Crystal	System	Theory	Local moment of the impurity atom [μ_B]	Defect-induced magnetic moment change ΔM [μ_B]
niobium metal (Nb)	vanadium substitutional neighboring a monovacancy, at the lowest point of the migration energy curve	PBEsol	0.0	0.0